Simulation summary

r²SCAN+rVV10 predicts that a C atom (in a molecule with no bond to the surface; bonded to 2 H and 2 C) of intact adsorbed (3-aminopropyl)triethoxysilane on hydroxylated α-Al2O3(0001), with 15.3 bridging OH per nm² (coverage 0.73 per nm²) has a carbon–hydrogen bond length of 1.10 Å, a shortest C–C bond length of 1.53 Å, a longest C-C bond distance of 1.54 Å and a height h above the top non-H atom of the adsorbate-free slab of 4.0 Å.